When TiGeO4 [Pmn2_1, No. 31] is calculated with r²SCAN, the crystal density is 5.18 g/cc, the decomposition energy ΔEd (compound minus competing phases) is 11 meV per atom and the cohesive energy Ec is 5.88 eV atom⁻¹.
We ran r²SCAN on CaV4O11 [C2/m, No. 12] and found that its crystal density is 3.08 g/cc, its decomposition energy ΔEd (compound minus competing phases) is 15 meV per atom and its cohesive energy Ec is 5.90 eV atom⁻¹.